Simulation summary

DFT (LDA) predicts that a (0001)-oriented surface of omega-phase Ti (d_slab = 14.9 Å) (remark: doubtful: it includes the strain energy of another functional's geometry) has a surface energy of 2.2 J/m2. In experiments on Ti (phase not stated), the mean surface energy is 1.69 J/m² (solid-vapor, at the melting point).
DFT-r2SCAN gives a (11-20)-oriented surface of ordered Ta0.5Nb0.5C in P-6m2, No. 187 (d_slab = 9.1 Å) (remark: doubtful: it includes the strain energy of another functional's geometry) a surface energy of 2.6 J/m2.
DFT-r2SCAN predicts that a (10-10)-oriented surface of In6PN5 in P31m, No. 157 (d_slab = 5.5 Å) has a surface energy of 1.4 J/m2.
DFT-PBE predicts that a (11-20)-oriented surface of Cd2Zn2SeTe3 in R3m, No. 160 (d_slab = 8.9 Å) has a surface energy of 0.2 J/m2.
DFT-PBE gives a (001)-oriented surface of Nb2CN in Pmmn, No. 59 (d_slab = 12.5 Å) (remark: doubtful: it includes the strain energy of another functional's geometry) a surface energy of 1.9 J/m2.
DFT-PBE predicts that a (100)-oriented surface of TiSiO4 in Pmn21, No. 31 (d_slab = 7.0 Å) (remark: doubtful: it includes the strain energy of another functional's geometry) has a surface energy of 1.6 J/m2.
PW91 gives a (100)-oriented surface of PdPtGeSi in Pmn21, No. 31 (d_slab = 7.1 Å) (remark: doubtful: it includes the strain energy of another functional's geometry) a surface energy of 1.2 J/m2.
DFT-PBEsol gives the (11-20) surface of In3NPAs in P3m1 (7.9 Å film) a surface energy of 0.4 J/m2.
DFT-r2SCAN predicts that the (001) surface of MoPt2-type VPt2 in Immm (8.4 Å film) (remark: doubtful: it includes the strain energy of another functional's geometry) has a surface energy of 2.4 J/m2.
DFT-PBEsol predicts that a (100)-oriented surface of Ta2Nb3WC6 in C2/m, No. 12 (d_slab = 14.1 Å) has a surface energy of 3.4 J/m2.
SevenNet-0 (machine-learned potential) predicts that the (10-10) surface of FePd in R-3m (3.9 Å film) has a surface energy of 1.7 J/m2.
DFT-r2SCAN predicts that a (010)-oriented surface of Ti3MoN2 in Imm2, No. 44 (d_slab = 6.2 Å) has a surface energy of 2.0 J/m2.
PBE+D3(BJ) predicts that a (010)-oriented surface of Cu2Al5 in P-1, No. 2 (d_slab = 11.3 Å) (remark: doubtful: it includes the strain energy of another functional's geometry) has a surface energy of 1.4 J/m2.
PET-MAD-S 1.6 (machine-learned potential) predicts that the (010) surface of marcasite-type OsP2 in Pnnm (11.8 Å film) has a surface energy of 2.2 J/m2.
DFT-PBEsol gives a (11-20)-oriented surface of TiAs in P63/mmc, No. 194 (d_slab = 7.2 Å) a surface energy of 1.6 J/m2.
DFT-PBEsol gives the (100) surface of ScGaO3 in C2/m (6.3 Å film) a surface energy of 0.6 J/m2.
SevenNet-0 (machine-learned potential) gives a (010)-oriented surface of NiAuSn8 in C222, No. 21 (d_slab = 17.5 Å) a surface energy of 0.2 J/m2.
DFT-PBE gives the (100) surface of Sr2ZrTiO6 in I4/m (5.6 Å film) (remark: doubtful: it includes the strain energy of another functional's geometry) a surface energy of 0.9 J/m2.
DFT-PBEsol predicts that a (110)-oriented surface of RuNiSi2 in P4/mmm, No. 123 (d_slab = 4.1 Å) has a surface energy of 1.4 J/m2.
DFT-PBEsol predicts that a (11-20)-oriented surface of NaCrSe2 in R-3m, No. 166 (d_slab = 5.6 Å) has a surface energy of 0.8 J/m2.
DFT-PBE gives a (100)-oriented surface of LaPd2Sb2 in P4/nmm, No. 129 (d_slab = 9.2 Å) (remark: doubtful: it includes the strain energy of another functional's geometry) a surface energy of 0.6 J/m2.
DFT-r2SCAN predicts that the (11-20) surface of ZrWC2 in P-6m2 (7.6 Å film) (remark: doubtful: it includes the strain energy of another functional's geometry) has a surface energy of 2.6 J/m2.
revTPSS predicts that the (100) surface of InAl2PAs2 in I-4m2 (10.1 Å film) (remark: doubtful: it includes the strain energy of another functional's geometry) has a surface energy of 0.7 J/m2.
PET-OMat-S (machine-learned potential) gives the (100) surface of Ni2B in I4/mcm (7.4 Å film) a surface energy of 2.7 J/m2.
DFT-PBEsol predicts that a (001)-oriented surface of ordered W0.5Mo0.5Si2 in I41/amd, No. 141 (d_slab = 7.8 Å) has a surface energy of 2.7 J/m2.
DFT-PBEsol predicts that the (010) surface of Hg2ZnTe3 in Imm2 (20.6 Å film) (remark: doubtful: it includes the strain energy of another functional's geometry) has a surface energy of 0.2 J/m2.
optB86b-vdW predicts that a (10-10)-oriented surface of Sn2PbS3 in P-3m1, No. 164 (d_slab = 14.5 Å) (remark: doubtful: it includes the strain energy of another functional's geometry) has a surface energy of 0.5 J/m2.
DFT-PBE gives the (001) surface of B20 NiSi in P213 (9.0 Å film) a surface energy of 0.8 J/m2.
vdW-DF2 predicts that a (110)-oriented surface of Mn2CoPd in P4/mmm, No. 123 (d_slab = 6.2 Å) (remark: doubtful: it includes the strain energy of another functional's geometry) has a surface energy of 1.6 J/m2.
DFT-PBEsol gives a (001)-oriented surface of ordered Hf0.5Ti0.5O2 in P2/c, No. 13 (d_slab = 10.1 Å) a surface energy of 1.2 J/m2.
DFT-PBE predicts that a (010)-oriented surface of YTaO4 in P21/c, No. 14 (d_slab = 7.4 Å) has a surface energy of 1.0 J/m2.
RPBE predicts that a (101)-oriented surface of Ir2Cu in I4/mcm, No. 140 (d_slab = 5.3 Å) (remark: doubtful: it includes the strain energy of another functional's geometry) has a surface energy of 1.1 J/m2.